formula & system & functional & remark & result \\
\hline
amorphous SiO2 with 4.1 OH per nm², carrying the product of O-H* + Mo(cht)(CO)3 → O-Mo(CO)3(cht·H)* & reaction Mo(CO)3(cht·H)* + H2 → MoH(CO)3(cht·H)* + H* (with that H on an atom that held the fragment), 1.45 nm² supercell & ωB97M-V//r2SCAN+rVV10 & not checked against measurements; a product has no bond to the surface, and might desorb; one patch of a glass that a learned potential made; other bonds change too; the reference surface relaxed to a lower form; the slab has a lower form & reaction energy before product desorption, relative to the separated reactants 0.06 eV \\
the reaction HCl* + O* → OH* + Cl* on Si-terminated NbSi2(10-12) & - & RPBE//rev-vdW-DF2 & not checked against measurements; the surface itself rearranges & ΔE_rxn (species adsorbed separately) -0.88 eV \\
bare Si(100), with buckled dimers (p(2×2)) & reaction B2H6 → B2H5* + H*, 1.18 nm² cell & HSE06-D3(BJ)//r2SCAN+rVV10 & not checked against measurements; other bonds change too & reaction energy before product desorption, relative to the separated reactants -1.91 eV \\
reaction Mo(N(CH3)2)2* + H* → Mo(N(CH3)2)* + HN(CH3)2* on Mo/N-terminated β-Mo2N(001) & - & RPBE//rev-vdW-DF2 & this method puts whole depositions too far uphill & ΔE_rxn (species adsorbed separately) 0.72 eV \\
*Ta(CH3O)4 → *Ta(CH3O)3 + *CH3O on the Si-terminated (10-12) facet of TaSi2 & - & rev-vdW-DF2 & this method puts whole depositions too far uphill; the surface itself rearranges & ΔE_rxn (species adsorbed separately) -0.20 eV \\
reaction Ir(Me-amd)(CO)* → Ir(Me-amd)* + CO* on Al/Ir-terminated IrAl(110) & Me-amd: N,N'-dimethylacetamidinate & RPBE//rev-vdW-DF2 & this method puts whole depositions too far uphill & ΔE_rxn (species adsorbed separately) -0.18 eV \\
clean (111) facet of Cu & reaction Ta(NMe2)5 → Ta(NMe2)4* + NMe2* (Ta(NMe2)5 = pentakis(dimethylamido)tantalum) at a full inhibitor layer of acetylacetone (enol) (bound by Hacac → C5H7O2* + ½ H2; 2.7 per nm²), less one molecule per cell,, 1.48 nm² supercell & optB88-vdW//r2SCAN+rVV10 & not checked against measurements; the inhibitors move aside, over an unknown barrier & reaction energy before product desorption, relative to the separated reactants 0.50 eV \\
*BH2OH → *BHOH + *H over Mo(111) & - & RPBE//rev-vdW-DF2 & not checked against measurements & ΔE_rxn (species adsorbed separately) -0.26 eV \\
bare Ru(0001) & reaction MoCl5 → MoCl4* + Cl* at a full inhibitor layer of butanal (bound by butanal → C4H7O* + ½ H2; 3.8 per nm²), less one molecule per cell,, 1.57 nm² cell & rev-vdW-DF2//r2SCAN+rVV10 & not checked against measurements; the inhibitors move aside, over an unknown barrier & reaction energy before product desorption, relative to the separated reactants -3.57 eV \\
pristine α-Al2O3(0001) & etch step (*F)2(*O)3AlF → the surface without it + AlF3(g) (AlF3 leaving; once the site has reacted with 3 HF), 1.37 nm² surface cell & rev-vdW-DF2//r2SCAN+rVV10 & not checked against measurements; other bonds change too & net reaction energy after product desorption 5.51 eV; energy to desorb the gaseous product 4.33 eV \\
SiF3N(CH3)2* → N(CH3)2* + SiF3* on Si-terminated tetragonal MoSi2(112) & - & RPBE//rev-vdW-DF2 & not checked against measurements & ΔE_rxn (species adsorbed separately) -0.98 eV \\
reaction Ti(N(CH3)2)2(C2H5)Cl* → Ti(N(CH3)2)2(C2H4)Cl* + H* on Al-terminated γ-TiAl(110) & - & r2SCAN+rVV10//rev-vdW-DF2 & this method puts whole depositions too far uphill; the slab's lower magnetic state isn't used & ΔE_rxn (species adsorbed separately) 0.14 eV \\
amorphous HfO2 surface with an OH density of 6.7 nm⁻² & reaction [C4H9S]* + HfI4 → I* + [C4H9S]HfI3 at a full inhibitor layer of butanethiol (bound by BuSH + OH* → C4H9S* + H2O; 3.3 per nm²), 1.19 nm² supercell & r2SCAN+rVV10 & not checked against measurements; one patch of a glass that a learned potential made & energy of the separated products relative to the separated reactants -0.08 eV \\
the reaction C2H6* → 2 CH3* on Rh(111) & - & RPBE//rev-vdW-DF2 & not checked against measurements & ΔE_rxn (species adsorbed separately) 0.87 eV \\
reaction H2* → 2 H* on Al/Sc-terminated Al3Sc(111) precovered with 13.8 Al per nm² & surface cell area 1.16 nm² & r2SCAN+rVV10//rev-vdW-DF2 & not checked against measurements & ΔE_rxn (species adsorbed separately) 0.08 eV \\
reaction Ru(EtCp)2* → Ru(cyclo[C(CHCH3)CHCHCHCH])(EtCp)* + H* on Ru/Si-terminated CsCl-type RuSi(110) & - & r2SCAN+rVV10//rev-vdW-DF2 & this method puts whole depositions too far uphill & ΔE_rxn (species adsorbed separately) 0.27 eV \\
Ti(NH3)Cl3* dissociation into TiCl3* and NH3* on the N/Ti-terminated TiN(100) surface & - & optB88-vdW//rev-vdW-DF2 & this method puts whole depositions too far uphill & ΔE_rxn (species adsorbed separately) 0.30 eV \\
bare W(110) & reaction HfCp(NMe2)3 → Hf(C5H5)(NMe2)2* + NMe2* (HfCp(NMe2)3 = (cyclopentadienyl)tris(dimethylamido)hafnium) at a full inhibitor layer of isopropanol (bound by iPrOH → C3H7O* + ½ H2; 4.0 per nm²), 1.48 nm² cell & rev-vdW-DF2//r2SCAN+rVV10 & not checked against measurements; a product has no bond to the surface, and might desorb & reaction energy before product desorption, relative to the separated reactants 1.29 eV \\
reaction cyclo[CH(SiI)CHCHCHCH]* → (Cp)* + SiI* on Si-terminated NiSi2(111) & - & r2SCAN+rVV10//rev-vdW-DF2 & not checked against measurements & ΔE_rxn (species adsorbed separately) 0.33 eV \\
reaction Al(CH3CH(CH2)CH3)2(Me-amd)* → Al(CH3CH(CH2)CH3)(Me-amd)* + CH3CH(CH2)CH3* on Al-terminated RuAl(100) & Me-amd: N,N'-dimethylacetamidinate & RPBE//rev-vdW-DF2 & this method puts whole depositions too far uphill & ΔE_rxn (species adsorbed separately) -0.53 eV \\
the reaction SiCl2F* → SiCl2* + F* on Si-terminated C54-TiSi2(111) & - & rev-vdW-DF2 & not checked against measurements & ΔE_rxn (species adsorbed separately) 0.32 eV \\
the reaction cyclo[CH(SiCl2)CHCHCHCH]* → (Cp)* + SiCl2* on Si-terminated TiSi(210) (axes b < c < a) & - & r2SCAN+rVV10//rev-vdW-DF2 & not checked against measurements & ΔE_rxn (species adsorbed separately) -0.21 eV \\
unpassivated Ir(111) surface & reaction NMe2* → NMe* + CH3* (ligand's decomposition on a metal; following HNMe2 → NMe2* + H), 1.02 nm² surface cell & RPBE//r2SCAN+rVV10 & not checked against measurements & reaction energy (negative = exothermic) -0.33 eV; reaction energy to the product at the most stable site found -0.57 eV \\
surface step SiF* + H* → HF* + Si* over Ni/Si-terminated NiSi(111) & - & r2SCAN+rVV10//rev-vdW-DF2 & not checked against measurements & ΔE_rxn (species adsorbed separately) 1.97 eV \\
the reaction SiH(CH3)3* → SiH(CH3)2* + CH3* on Co(0001) & - & RPBE//rev-vdW-DF2 & not checked against measurements & ΔE_rxn (species adsorbed separately) -0.32 eV \\
surface step CHCHCCHC* + O* → CCHCCHC* + OH* on the (111) face of nickel & - & optB88-vdW//rev-vdW-DF2 & not checked against measurements & ΔE_rxn (species adsorbed separately) 0.35 eV \\
reaction CH2N* → HCN* + H* on Si-terminated ZrSi2(021) (axes c < a < b) & - & r2SCAN+rVV10//rev-vdW-DF2 & not checked against measurements & ΔE_rxn (species adsorbed separately) 0.09 eV \\